DFT results

RuCoAg2Al6 (P3m1), on the lattice of RuCoCu2Al6; r²SCAN; single-crystal elastic constant C33 366.4 GPa; single-crystal elastic constant C44 80.98 GPa; Poisson's ratio (Hill) 0.296; longitudinal acoustic velocity (polycrystalline average) 7.000 km s⁻¹; aggregate shear-wave velocity V_S 3.765 km s⁻¹; θ_D from the mean sound velocity 513.3 K
Ca2CrO3Cl (P4/nmm); r2SCAN+rVV10; single-crystal elastic constant C33 91.12 GPa; single-crystal elastic constant C44 50.49 GPa; largest on-site spin moment 2.411 μ_B; orbital part of the moment on the most strongly magnetic element -0.020 μ_B; Poisson's ratio (Hill) 0.227
Ca2In (P-62m), lattice parameters set to Sr2In values; r²SCAN; single-crystal elastic constant C33 14.67 GPa; single-crystal elastic constant C44 15.19 GPa; Poisson's ratio (Hill) 0.184; longitudinal acoustic velocity (polycrystalline average) 3.054 km s⁻¹; aggregate shear-wave velocity V_S 1.901 km s⁻¹; θ_D from the mean sound velocity 182.0 K
CaNiCoC2 (I-4m2); HSE; single-crystal elastic constant C33 226.7 GPa; single-crystal elastic constant C44 19.89 GPa; Poisson's ratio (Hill) 0.305; longitudinal acoustic velocity (polycrystalline average) 6.278 km s⁻¹; aggregate shear-wave velocity V_S 3.325 km s⁻¹; θ_D from the mean sound velocity 492.3 K
Sc4GaC2Pb (P-6m2); r²SCAN; single-crystal elastic constant C33 203.6 GPa; single-crystal elastic constant C44 54.69 GPa; Poisson's ratio (Hill) 0.215; longitudinal acoustic velocity (polycrystalline average) 5.764 km s⁻¹; aggregate shear-wave velocity V_S 3.474 km s⁻¹; θ_D from the mean sound velocity 436.4 K
BaCa3S4 (P4/mmm), on the lattice of BaSr3S4; r²SCAN; single-crystal elastic constant C33 58.30 GPa; single-crystal elastic constant C44 27.14 GPa; Poisson's ratio (Hill) 0.173; longitudinal acoustic velocity (polycrystalline average) 4.943 km s⁻¹; aggregate shear-wave velocity V_S 3.108 km s⁻¹; θ_D from the mean sound velocity 331.0 K
RbCdInCl6 (P312); GGA-PBEsol; single-crystal elastic constant C33 15.76 GPa; single-crystal elastic constant C44 6.84 GPa; Poisson's ratio (Hill) 0.329; longitudinal acoustic velocity (polycrystalline average) 2.857 km s⁻¹; aggregate shear-wave velocity V_S 1.444 km s⁻¹; θ_D from the mean sound velocity 153.4 K
RhAu3Cu4 (I4/mmm); HSE; single-crystal elastic constant C33 156.2 GPa; single-crystal elastic constant C44 82.16 GPa; Poisson's ratio (Hill) 0.374; longitudinal acoustic velocity (polycrystalline average) 3.865 km s⁻¹; aggregate shear-wave velocity V_S 1.735 km s⁻¹; θ_D from the mean sound velocity 240.4 K
Pd4Ag2ZnCd (P4/mmm); r²SCAN; single-crystal elastic constant C33 146.5 GPa; single-crystal elastic constant C44 74.26 GPa; Poisson's ratio (Hill) 0.385; longitudinal acoustic velocity (polycrystalline average) 4.121 km s⁻¹; aggregate shear-wave velocity V_S 1.780 km s⁻¹; θ_D from the mean sound velocity 238.7 K
Rb2CaMgSb2 (P-4m2), on the lattice of Rb2CaMgBi2; r²SCAN; single-crystal elastic constant C33 23.30 GPa; single-crystal elastic constant C44 8.08 GPa; Poisson's ratio (Hill) 0.224; longitudinal acoustic velocity (polycrystalline average) 3.045 km s⁻¹; aggregate shear-wave velocity V_S 1.816 km s⁻¹; θ_D from the mean sound velocity 176.0 K
La2Rh4PdBi3 (P-4m2); GGA-PBEsol; single-crystal elastic constant C33 149.3 GPa; single-crystal elastic constant C44 31.18 GPa; Poisson's ratio (Hill) 0.387; longitudinal acoustic velocity (polycrystalline average) 3.683 km s⁻¹; aggregate shear-wave velocity V_S 1.583 km s⁻¹; θ_D from the mean sound velocity 191.4 K
Pt4Zn3Al (I4/mmm); GGA-PBEsol; single-crystal elastic constant C33 265.9 GPa; single-crystal elastic constant C44 85.20 GPa; Poisson's ratio (Hill) 0.326; longitudinal acoustic velocity (polycrystalline average) 4.580 km s⁻¹; aggregate shear-wave velocity V_S 2.328 km s⁻¹; θ_D from the mean sound velocity 322.2 K
NaLuTe2 (R-3m); GGA-PBEsol; single-crystal elastic constant C33 47.23 GPa; single-crystal elastic constant C44 19.51 GPa; Poisson's ratio (Hill) 0.242; longitudinal acoustic velocity (polycrystalline average) 3.097 km s⁻¹; aggregate shear-wave velocity V_S 1.807 km s⁻¹; θ_D from the mean sound velocity 192.7 K
FrKNaSb (P-3m1); HSE; single-crystal elastic constant C33 5.79 GPa; single-crystal elastic constant C44 6.66 GPa; Poisson's ratio (Hill) 0.201; longitudinal acoustic velocity (polycrystalline average) 2.091 km s⁻¹; aggregate shear-wave velocity V_S 1.279 km s⁻¹; θ_D from the mean sound velocity 118.8 K
K2GeI4 (I4/mmm); GGA-PBEsol; single-crystal elastic constant C33 28.71 GPa; single-crystal elastic constant C44 3.00 GPa; Poisson's ratio (Hill) 0.315; longitudinal acoustic velocity (polycrystalline average) 2.531 km s⁻¹; aggregate shear-wave velocity V_S 1.317 km s⁻¹; θ_D from the mean sound velocity 126.6 K
Nb6FeSb2 (P-62m); HSE; single-crystal elastic constant C33 266.7 GPa; single-crystal elastic constant C44 68.23 GPa; Poisson's ratio (Hill) 0.325; longitudinal acoustic velocity (polycrystalline average) 5.685 km s⁻¹; aggregate shear-wave velocity V_S 2.894 km s⁻¹; θ_D from the mean sound velocity 369.4 K
CsRb2TcO4 (I-4); GGA-PBEsol; single-crystal elastic constant C33 23.46 GPa; single-crystal elastic constant C44 11.05 GPa; Poisson's ratio (Hill) 0.343; longitudinal acoustic velocity (polycrystalline average) 3.043 km s⁻¹; aggregate shear-wave velocity V_S 1.489 km s⁻¹; θ_D from the mean sound velocity 177.9 K
Ba3W2O9 (R-3m); HSE; single-crystal elastic constant C33 156.8 GPa; single-crystal elastic constant C44 46.47 GPa; Poisson's ratio (Hill) 0.266; longitudinal acoustic velocity (polycrystalline average) 4.856 km s⁻¹; aggregate shear-wave velocity V_S 2.740 km s⁻¹; θ_D from the mean sound velocity 374.9 K
WNi4 (I4/m); HSE; single-crystal elastic constant C33 346.3 GPa; single-crystal elastic constant C44 148.3 GPa; Poisson's ratio (Hill) 0.324; longitudinal acoustic velocity (polycrystalline average) 5.662 km s⁻¹; aggregate shear-wave velocity V_S 2.892 km s⁻¹; θ_D from the mean sound velocity 429.9 K
Ru6HfGe4 (P-6m2); GGA-PBEsol; single-crystal elastic constant C33 302.1 GPa; single-crystal elastic constant C44 101.5 GPa; Poisson's ratio (Hill) 0.347; longitudinal acoustic velocity (polycrystalline average) 5.529 km s⁻¹; aggregate shear-wave velocity V_S 2.677 km s⁻¹; θ_D from the mean sound velocity 364.6 K
MgPd3 (P63/mmc); GGA-PBEsol; single-crystal elastic constant C33 240.2 GPa; single-crystal elastic constant C44 35.65 GPa; Poisson's ratio (Hill) 0.387; longitudinal acoustic velocity (polycrystalline average) 4.557 km s⁻¹; aggregate shear-wave velocity V_S 1.960 km s⁻¹; θ_D from the mean sound velocity 267.6 K
AgCd2AlTe4 (I-42m); GGA-PBEsol; single-crystal elastic constant C33 57.02 GPa; single-crystal elastic constant C44 21.40 GPa; Poisson's ratio (Hill) 0.346; longitudinal acoustic velocity (polycrystalline average) 3.424 km s⁻¹; aggregate shear-wave velocity V_S 1.661 km s⁻¹; θ_D from the mean sound velocity 175.0 K
PbGe7 (P-4m2); r²SCAN; single-crystal elastic constant C33 102.4 GPa; single-crystal elastic constant C44 47.80 GPa; Poisson's ratio (Hill) 0.229; longitudinal acoustic velocity (polycrystalline average) 4.397 km s⁻¹; aggregate shear-wave velocity V_S 2.608 km s⁻¹; θ_D from the mean sound velocity 294.5 K
Ta2CoNiSi2 (R-3m); GGA-PBEsol; single-crystal elastic constant C33 283.5 GPa; single-crystal elastic constant C44 72.78 GPa; Poisson's ratio (Hill) 0.342; longitudinal acoustic velocity (polycrystalline average) 5.330 km s⁻¹; aggregate shear-wave velocity V_S 2.615 km s⁻¹; θ_D from the mean sound velocity 354.0 K